Calculated properties

r²SCAN+rVV10 gives substrate-free 1L 2H-MoSe2 with one S adatom (remark: not checked against measurements) a binding energy of the free neutral atom to the sheet (positive if bound) of 1.76 eV.